transition-state theory on r2SCAN+rVV10 (no better than guessing on published processes) predicts that the initial uptake of Hf(NO3)4 after the inhibitor acetylacetone (enol) (100 Pa; a layer with a one-molecule gap in each cell wherever it stays) on bare Cu(111) versus amorphous SiO2 with 4.1 OH per nm² (precursor at 10 Pa) (remark: this method missed its lab check on sticking probabilities; first steps on ideal surfaces, not a film's selectivity; one patch of a glass that a learned potential made; the slab has a lower form; this approach missed its lab check on selectivity; uptake on Cu(111) may be too high) has an orders of magnitude by which uptake on Cu(111) is faster than on SiO$_{2}$ at 250 °C of 2.6 and an orders of magnitude by which uptake on Cu(111) is faster than on SiO$_{2}$ at 350 °C of 3.2.